Calculated properties

r²SCAN-D4/SMD//B3LYP-D4 run on GeH2(GeH3)-H + H2O2 + HCl in water, oxidation at the Ge-H bond (cluster model of germanium), one-step oxidation mechanism, with 3 additional explicit waters, etchant as a preformed complex at 1 M (remark: this method missed its lab check; the change with temperature is unreliable; B3LYP-D4 and ωB97M-V disagree, so the saddle may be misplaced; ωB97M-V's barriers for Ge and SiGe are far above those from measured etch rates) finished: log10 of the Eyring rate per bond in s⁻¹ (80 °C, 1 mol/L of preassociated etchant) = 0.4